Computed values

Crystal & System & Theory & Remark & Result \\
\hline
bare hexagonal La2O3(0001) & etch step F2(g) → F (on 2 La and 1 O) + F (on 3 La), with the surface's La-O formed (F2 breaking its F-F bond), 1.20 nm² cell & HSE06-D3(BJ)//r²SCAN+rVV10 & - & calculated pre-reaction bandgap of the thin slab with surface states 5.38 eV; energy of the highest occupied state of the initial slab, referenced to vacuum -6.45 eV; E$_{LUMO}$ (slab, before reaction, vs. vacuum) -1.07 eV; calculated E$_{g}$ of the thin slab with adsorbed products, surface states included 3.32 eV \\
otherwise pristine GaP(110) surface & reaction AsH2C(CH3)3(g) + Cl* → AsHC(CH3)3* + HCl(g) (exchange with a surface group; the molecule's H atom bonds to the surface group's Cl atom, and the rest of the molecule stays on the surface) at a surface Ga atom, one P neighbour carrying H, 1.25 nm² slab cell & HSE06-D3(BJ)//r²SCAN+rVV10 & its k-points omit Γ, so the gap may be too wide & calculated pre-reaction bandgap of the thin slab with surface states included 2.39 eV; energy of the slab's highest occupied state with respect to vacuum prior to reaction -6.27 eV; pre-reaction slab LUMO (vs. vacuum) -3.88 eV; calculated electronic gap of the thin slab model with its surface states following the reaction and release of any volatile product 2.06 eV; energy of the slab's highest occupied state with respect to vacuum after reaction and desorption of any gaseous byproduct -5.55 eV; E$_{LUMO}$ of the reacted slab vs. vacuum (any gas-phase product removed) -3.49 eV \\
β-Si$_{3}$N$_{4}$(0001) slab capped with 6.0 NH$_{2}$/nm² and 6.0 NH/nm² & etch step (*N)2(*NH)Si(OH) + H2O(g) + NH3(g) → (*N)2Si(OH)2···*NH2 + NH3(g) (H2O adding across the Si-N back bond (to *NH), with NH3 as the proton's relay), in-plane cell area of 1.50 nm² & HSE06-D3(BJ)//r²SCAN+rVV10 & - & calculated pre-reaction bandgap of the thin slab with surface states 4.39 eV; energy of the highest occupied state of the initial slab, referenced to vacuum -5.08 eV; E$_{LUMO}$ (slab, before reaction, vs. vacuum) -0.69 eV; calculated E$_{LUMO}$ − E$_{HOMO}$ of the reacted thin slab (surface states counted, any gas product removed) 4.30 eV; slab HOMO energy vs. vacuum after reaction, with any gas-phase product removed -4.99 eV; slab LUMO energy vs. vacuum after reaction, with any gas-phase product removed -0.69 eV \\
hydroxylated monoclinic HfO2(-111), with 2.3 terminal OH and 2.3 bridging OH per nm² & reaction O-H* + SnI4 → O-SnI3* + HI (first ligand exchange), 1.31 nm² cell & r²SCAN+rVV10 & - & calculated pre-reaction bandgap of the thin slab with surface states included 4.84 eV; calculated electronic gap of the thin slab model with its surface states following the reaction and release of any volatile product 2.72 eV \\
otherwise adsorbate-free Si(001)(2×1) whose topmost atomic layer is Ge & reaction SiHCl* → SiCl* + H* (decomposition of an adsorbed fragment; the group's H moves to a surface Ge atom that is two bonds from its site) bridging the two atoms of one dimer (Ge and Ge), simulation cell of area 2.36 nm² & HSE06-D3(BJ)//r²SCAN+rVV10 & its k-points omit Γ, so the gap may be too wide & calculated pre-reaction bandgap of the thin slab with surface states included 1.07 eV; energy of the slab's highest occupied state with respect to vacuum prior to reaction -5.27 eV; pre-reaction slab LUMO (vs. vacuum) -4.20 eV; calculated band gap E$_{g}$ of the thin slab with surface states at the transition-state geometry 0.96 eV; calculated thin-slab E$_{g}$ including surface states in the adsorbed-product state 0.73 eV \\
(10-10)-oriented AlN with one Al–NH$_{2}$ bond per surface Al and one N–H bond per surface N & etch step *Al + *NH2 + HF(g) + NH3(g) → *Al-F + NH3(g) + NH3(g) (HF turning NH2 into NH3, with NH3 as the proton's relay), in-plane cell area of 0.93 nm² & HSE06-D3(BJ)//r²SCAN+rVV10 & - & calculated pre-reaction bandgap of the thin slab with surface states 4.92 eV; energy of the highest occupied state of the initial slab, referenced to vacuum -5.92 eV; E$_{LUMO}$ (slab, before reaction, vs. vacuum) -1.00 eV; calculated E$_{LUMO}$ − E$_{HOMO}$ of the reacted thin slab (surface states counted, any gas product removed) 4.92 eV; slab HOMO energy vs. vacuum after reaction, with any gas-phase product removed -6.23 eV; slab LUMO energy vs. vacuum after reaction, with any gas-phase product removed -1.31 eV \\
Si(100)-(2×1), with one F on each dimer atom & etch step (*Si)2(*SiF)SiF + NF3(g) → (*Si)(*SiF)SiF2 + *Si(NF2) (NF3 breaking the Si-Si back bond), 1.18 nm² cell & HSE06-D3(BJ)//r²SCAN+rVV10 & its k-points omit Γ, so the gap may be too wide & calculated pre-reaction bandgap of the thin slab with surface states 1.88 eV; energy of the highest occupied state of the initial slab, referenced to vacuum -7.12 eV; E$_{LUMO}$ (slab, before reaction, vs. vacuum) -5.24 eV \\
hydroxylated MgO(111), with 13.1 bridging OH per nm² & reaction O-H* + O-Mg(OH)* → (O)2Mg* + H2O (condensation; following O-H* + MgCp2 → O-Mg(C5H5)* + CpH and then O-Mg(C5H5)* + H2O → O-Mg(OH)* + CpH; the grafted Mg is bonded to one O and two OH of the surface), simulation cell of area 0.91 nm² & HSE06-D3(BJ)//r²SCAN+rVV10 & - & calculated pre-reaction bandgap of the thin slab with surface states included 3.86 eV; energy of the slab's highest occupied state with respect to vacuum prior to reaction -5.79 eV; pre-reaction slab LUMO (vs. vacuum) -1.92 eV \\
α-cristobalite SiO2(101) with 4.9 F per nm² & etch step (*O)2SiF2 + ClF3(g) → (*O)SiF3 + *OClF2 (ClF3 breaking the Si-O back bond; once the site has reacted with 1 HF), 1.63 nm² cell & HSE06-D3(BJ)//r²SCAN+rVV10 & - & calculated E$_{g}$ of the thin slab with adsorbed products, surface states included 5.31 eV \\
Ge(111) with a monolayer of H (one on each outermost Ge atom) & etch step (*Ge)Ge(OH)3 + HF(g) → *GeH + GeF(OH)3(g) (HF breaking the last Ge-Ge back bond; once the site has reacted with 2 H2O), in-plane cell area of 1.25 nm² & HSE06-D3(BJ)//r²SCAN+rVV10 & its k-points omit Γ, so the gap may be too wide; may include the relief of strain in an etched pit & calculated E$_{LUMO}$ − E$_{HOMO}$ of the reacted thin slab (surface states counted, any gas product removed) 1.90 eV; slab HOMO energy vs. vacuum after reaction, with any gas-phase product removed -4.89 eV; slab LUMO energy vs. vacuum after reaction, with any gas-phase product removed -3.00 eV \\
4H-polytype SiC(0001) carrying one H on every surface Si atom & reaction Si-H* + WF6 → Si-WF5* + HF (ligand exchange on a hydrogen-ended surface), simulation cell of area 0.98 nm² & HSE06-D3(BJ)//r²SCAN+rVV10 & on the hexagonally stacked one of this polytype's two terraces & calculated pre-reaction bandgap of the thin slab with surface states included 3.44 eV; energy of the slab's highest occupied state with respect to vacuum prior to reaction -6.51 eV; pre-reaction slab LUMO (vs. vacuum) -3.07 eV; calculated band gap E$_{g}$ of the thin slab with surface states at the transition-state geometry 2.39 eV; calculated electronic gap of the thin slab model with its surface states following the reaction and release of any volatile product 2.23 eV; energy of the slab's highest occupied state with respect to vacuum after reaction and desorption of any gaseous byproduct -6.85 eV \\
amorphous Si2N2O with 1.7 NH2, 3.4 OH and 3.4 NH per nm² & etch step (*N)(*O)2Si(NH2) + HF(g) → (*O)2SiF(NH2) + *NH (HF breaking the Si-N back bond, with a neighbouring group of the surface as the proton's relay), at the Si that starts bonded to O at 1.63, O at 1.64, N at 1.71 and N at 1.72 Å, whose 1.72 Å bond breaks, 1.18 nm² cell & HSE06-D3(BJ)//r²SCAN+rVV10 & one patch of a glass that a learned potential made; one site of one small amorphous model; the surface is metastable, as it has a lower form & calculated pre-reaction bandgap of the thin slab with surface states 5.19 eV; energy of the highest occupied state of the initial slab, referenced to vacuum -6.25 eV; E$_{LUMO}$ (slab, before reaction, vs. vacuum) -1.06 eV \\
bare InAs(110) & etch step *InCl + HCl(g) → *InCl-Cl + H (on 1 As), where Cl is shared with In (HCl splitting its H-Cl bond; once the site has reacted with 1 HCl), 1.57 nm² cell & HSE06-D3(BJ)//r²SCAN+rVV10 & its k-points omit Γ, so the gap may be too wide & calculated pre-reaction bandgap of the thin slab with surface states 2.03 eV; energy of the highest occupied state of the initial slab, referenced to vacuum -5.83 eV; E$_{LUMO}$ (slab, before reaction, vs. vacuum) -3.79 eV; calculated E$_{g}$ of the thin slab with adsorbed products, surface states included 1.94 eV \\